DFT results

With r2SCAN+rVV10, we obtain for one Cl2 molecule in amorphous Si₄O₅N₂ network (at one cell's bottleneck, in a ring of 7 Si, 3 N and 4 O atoms, centred 2.13 Å from the nearest atom of the undisturbed glass, closest contact Cl to O 2.57 Å, at the transition state) (remark: a learned potential made the glass; for the intact gas, which may also react with the glass) a harmonic vibrational frequency of the guest's highest mode with the glass atoms frozen of 550 cm^-1, a 2nd highest guest harmonic frequency in the frozen-host approximation of 300 cm^-1, a 3rd highest harmonic frequency of the guest (host atoms fixed) of 290 cm^-1, a 4th highest harmonic frequency from the guest-only partial Hessian of 210 cm^-1 and a 5th highest harmonic frequency from the guest-only partial Hessian of 120 cm^-1.
Calculations on Si on the Hf site (Si(Hf)) in zircon-type hafnium silicate (net spin 2 μB at charge +2 and 1 μB at charge +1) with HISS + one-dimensional multiphonon theory with HSE06 coupling (remark: the same atoms are lower as another defect; such values missed their lab check badly, and real capture can be far faster) yield a hole-capture cross section of the +1 charge state at 300 K, direct multiphonon process of 1.8e-20 cm².
Calculations on a P atom (bonded to 3 Cl, and to Rh of the surface) of intact adsorbed PCl3 on bare Rh(111) (coverage 1.01 per nm²) with r2SCAN ΔSCF on r2SCAN+rVV10 geometries (remark: not checked against measurements; at best metastable, as a reacted form is lower) yield an EB(P 2p3/2) + Φ(adsorbate-free surface) − EB(P 2p3/2 of P bonded to 3 Cl in gas-phase PCl₃) of -2.74 eV, a P 2p3/2 binding-energy shift excluding final-state relaxation, with the pre-adsorption surface work function added (reference: P bonded to 3 Cl in gas-phase PCl₃) of 0.86 eV and a final-state (FS) term of the P 2p3/2 CLS (ref. P bound to 3 Cl in PCl₃ gas, adsorbate-free surface WF added) of -3.60 eV.
Calculations on an N atom (in C6H6N; bonded to H and C, and to Si of the surface) of reacted aniline (split into C6H6N (on Si) and H (on N)) on bare β-Si3N4(10-10) (coverage 0.76 per nm²) with HSE06 ΔSCF on r2SCAN+rVV10 geometries (remark: not checked against measurements; other products may be lower) yield a N 1s XPS chemical shift vs. N bonded to 2 H and C in gas-phase aniline (C6H5NH2) of -0.17 eV.
With r2SCAN ΔSCF, we obtain for an O atom (of a hydroxyl; neighbours Ga at 1.89 Å (which has 4 O), In at 2.16 Å (5 O), In at 2.61 Å (6 O); H at 1.040 Å; 1.04 Å from the defect) at interstitial H (charge +1; as a hydroxyl; nearest metals Ga at 2.4 Å, Ga at 2.7 Å, In at 2.8 Å, In at 2.8 Å and In at 2.8 Å) in amorphous In-Ga oxide (In:Ga = 1:1) (remark: a learned potential made the glass; without the cell's charged background, about 0.2 eV higher per unit of positive charge) an EB(O 1s) − ⟨EB(O 1s, defect-free film)⟩ of 1.57 eV.
With r2SCAN on HSE06 geometries, we obtain for Ni on Si's site in 3C-SiC (space group F-43m) (3C polytype, charge 0, spin 1, about Cs symmetry, nucleus: C with 3 Si at 1.86 to 1.87 Å and 1 Ni at 1.96 Å, 1.96 Å from the atom with the most spin, mean of 2 alike) an integrated spin magnetization in the atom's Voronoi volume of 0.230 electrons.
Calculations on the gas-phase dissociation Cu(acac)(py) → Cu(py) + acac (acac: acetylacetonato, py: pyridine) with ωB97M-V//ωB97X-D3(BJ) (remark: not checked against measurements) yield a D_0 of 4.14 eV.
Calculations on an As dangling bond (backed by two Ga and one Al) with added F near the interface of Al2O3 on As-terminated GaAs(001) (1.0 Å into the GaAs from interface 2, the lower As-terminated (001) face of GaAs against Al2O3) with HISS (remark: one site in one model; shallow levels aren't counted; a lower structure may be missing; the passivant also bonds to other atoms; the passivant doesn't stay bonded at the defect; includes a wider rearrangement of the stack; the defect moves or rebonds away from this site) yield a thermodynamically stable charge state for EF at the GaAs valence band maximum of 0.00 e and a q (EF at GaAs CBM) of -2 e.
Calculations on a pair made of S substituting for O and S substituting for O (S(O)–S(O)) in monoclinic hafnium oxide (space group P2₁/c, monoclinic) (charge +1, spin 1/2, on the O site with 3 Hf at a mean 2.08 Å and the O site with 3 Hf at a mean 2.08 Å, about C1 symmetry, nucleus: O with 4 Hf at 2.17 to 2.24 Å, 2.78 Å from the atom with the most spin) with PBEsol on HSE06 geometries (remark: this charge is never the stable one; the sign means little, as η is near 1) yield an e²qQ/h for ¹⁷O of -0.76 MHz.
With PBEsol ΔSCF on r2SCAN+rVV10 geometries, we obtain for an N atom (bonded to 2 C and Si; N-C 1.46 to 1.47 Å, N-Si 1.72 Å) of intact adsorbed SiH2(NEt2)2 on Ru(0001) with one fcc-bound H atom per top-layer Ru atom (coverage 0.63 per nm²) (remark: not checked against measurements; at best metastable, as a reacted form is lower) a core-level N 1s binding-energy shift (relative to N bonded to 2 C and Si in gaseous SiH2(NEt2)2, after adding the adsorbate-free surface's work function) of -0.47 eV.
Calculations on hydrogen interstitial (H_i) in amorphous In-W oxide with In:W = 14:1 (156-atom sample no. 1, Fermi level at the conduction band minimum, against ½H2) with HSE (remark: a learned potential made the glass; the activation energy is too high, to judge by measurements on In-Ga-Zn oxides) yield a ΔEf(min) + ΔEm(long-range) for charge state +1 of -0.10 eV.
With r2SCAN+rVV10, we obtain for the band of the symmetric Si-O stretch of OH bonded to Si (2 modes per cell) at the reacting site before the step O-H* + HfCl4 → O-HfCl3* + HCl on α-quartz SiO₂(0001) with 9.7 geminal silanols per nm² (1.4 nm² cell) (remark: such values missed their lab check in r2SCAN+rVV10; less sure, as it couples to atoms that were held) a lowest harmonic frequency in the band of 874 cm^-1 and a harmonic wave number of the uppermost mode in the band of 885 cm^-1.
Calculations on a surface Ti atom (bonded to 5 O, and to N of the adsorbate; 0.7 Å below the adsorbate-free surface's top heavy atom) beside intact adsorbed N2H4 on pristine anatase TiO₂(101) (coverage 0.86 per nm²) with r2SCAN+rVV10 yield a smallest bonded Ti–O distance of 1.86 Å, a max. Ti-O bond distance of 2.02 Å and a d(Ti–N_ads) of 2.22 Å.
With PBEsol ΔSCF on r2SCAN+rVV10 geometries, we obtain for a Cl atom (bonded to 3 W of the surface) of reacted HfCl4 (split into Cl3Hf (on O and W) and Cl (on W)) on W(110), with half a layer of O in threefold hollows (2×1) (coverage 0.88 per nm²) (remark: not checked against measurements; other products may be lower) a BE(Cl 2p3/2) + Φ(adsorbate-free surface) − BE(Cl 2p3/2, Cl bonded to Hf in HfCl₄ gas) of -1.65 eV.
With r²SCAN, we obtain for an O atom (bonded to 1 In, 1 Ga and 1 Zn; 2.84 Å from the defect) at an O vacancy holding two H (charge +2; as one H on metal and a hydroxyl; the missing O was bonded to 4 In; nearest metals In at 2.1 Å, In at 2.3 Å, In at 2.3 Å, In at 2.6 Å and Ga at 3.5 Å) in amorphous In-Ga-Zn-O (In:Ga:Zn = 3:1:2) (remark: not checked against measurements; a learned potential made the glass; without the cell's charged background, about 0.2 eV higher per unit of positive charge; with the core hole its sign may differ) an initial-state O 1s core-level shift (CLS) from the mean O binding energy in the defect-free film of 0.07 eV and an O 1s binding energy shift in the initial-state approximation, relative to the same atom without the defect of 0.36 eV.
With r2SCAN on HSE06 geometries, we obtain for a pair made of Mg substituting for Al and Si substituting for Al (Mg(Al)–Si(Al)) in wurtzite aluminum nitride (charge +1, spin 1/2, about C1 symmetry, nucleus: Al with 4 N at 1.86 to 1.91 Å, 1.91 Å from the atom with the most spin) an e²qQ/h of ²⁷Al of 4.94 MHz and an integrated spin magnetization in the atom's Voronoi volume of -0.004 electrons.